First-principles data

[DFT-r2SCAN] Li₂Be₂PAs [P6̄m2, #187]: electron band mass = 0.31 m0
[DFT-r2SCAN] CsNaLiTaS₄ [I4̄, #82]: electron band mass = 1.33 m0
[r²SCAN+rVV10+SOC] MgAu₂SiSe₄ [Pmn2₁, #31] (remark: doubtful): electron band mass = 0.48 m0
[mBEEF] Ba₃GeS₂O₃ [R3m, #160] (remark: doubtful): electron band mass = 0.77 m0